Computed values

Calculations on the reaction HfCl4 → HfCl3* + Cl* at a full inhibitor layer of 1,2,4-triazole (bound by triazole + OH* → C2H2N3* + H2O; 4.2 per nm²), less one molecule per cell, on amorphous HfO2 with 6.7 OH per nm² (1.19 nm² cell) with r²SCAN+rVV10 (remark: not checked against measurements; one patch of a glass that a learned potential made) yield a reaction energy from the separated reactants to the adsorbed products of -1.54 eV.

With transition-state theory on HSE06-D3(BJ)//r²SCAN+rVV10, we obtain for the reaction [C8H17O3P]H* + MoCl5 → [C8H17O3P]MoCl4* + HCl at a full inhibitor layer of octylphosphonic acid (bound by OctPO3H2 + OH* → PC8H18O3* + H2O; 4.1 per nm²), less one molecule per cell, on a-SiO2 with an OH site density of 4.1 sites/nm² (1.45 nm² cell, gas at 10 Pa) (remark: not checked against measurements; a chelated product may be lower; from a constrained structure, not a true saddle; one patch of a glass that a learned potential made; the products lie above the transition state; the reference layer relaxed to a lower form; the slab has a lower form; with estimated vibrations) a log10 of the net turnover frequency in s⁻¹ at 250 °C, neglecting competing reactions of -5.8, a log10 of the net turnover frequency in s⁻¹ at 400 °C, neglecting competing reactions of -4.7 and a log10 of the net turnover frequency in s⁻¹ at 550 °C, neglecting competing reactions of -4.0.

With RPBE//r²SCAN+rVV10, we obtain for the reaction Ru(acac)(CO)2* + H2 → RuH(CO)2* + Hacac on TiN(111), with a full layer of O in the places of the next N, and H on one O in three, carrying the product of O-H* + Ru(acac)2(CO)2 → O-Ru(acac)(CO)2* + Hacac (1.62 nm² cell) (remark: not checked against measurements; the precursor's own reaction is doubtful) an E_TS − E_IS, with the adsorbed state as initial state (IS) of 1.33 eV, an E_TS − E(separated reactants) of 1.40 eV, a reaction energy from the separated reactants to the adsorbed products of 0.79 eV, a reaction energy from the separated reactants to the separated products of -0.35 eV and a by-product desorption energy of -1.14 eV.

Calculations on the reaction Ru(tmm)(CO)3 → Ru(tmm)(CO)2* + CO* (Ru(tmm)(CO)3 = tricarbonyl(trimethylenemethane)ruthenium) at a full inhibitor layer of butanoic acid (bound by nPrCOOH → C4H7O2* + ½ H2; 6.1 per nm²), less one molecule per cell, on bare Cu(111) surface (1.48 nm² cell, gas at 10 Pa) with transition-state theory on r²SCAN+rVV10 (remark: not checked against measurements; an unconfirmed saddle; the inhibitors move aside, over an unknown barrier; with estimated vibrations) yield a log10 of the prefactor of the reaction from the adsorbed state in s⁻¹ at 250 °C of 12.6 and a log10(k/s⁻¹) from the adsorbed state at 250 °C of -3.9.

With transition-state theory on rev-vdW-DF2//r²SCAN+rVV10, we obtain for bis(cyclopentadienyl)dimethylhafnium adsorbed on a full inhibitor layer of trimethoxy(propyl)silane (bound by Si(nPr)(OMe)3 → SiC6H15O3* + ½ H2; 1.9 per nm²) on bare Ru(0001) surface (1.57 nm² cell) (remark: not checked against measurements; with estimated vibrations) a log10 of the rate coefficient for molecular desorption in s⁻¹ at 150 °C of 12.3.

Calculations on the reaction [C2H3O2]* + WF6 → F* + [C2H3O2]WF5* at a full inhibitor layer of acetic acid (bound by AcOH → C2H3O2* + ½ H2; 7.4 per nm²) on bare W(110) surface (1.48 nm² cell, gas at 10 Pa) with transition-state theory on optB88-vdW//r²SCAN+rVV10 (remark: not checked against measurements; a higher saddle may lie on the way; its electronic state is in doubt; the adsorbed precursor is ionized, so this holds only at about one per cell; with estimated vibrations) yield a log10(k/s⁻¹) from the adsorbed state at 400 °C of -14.1.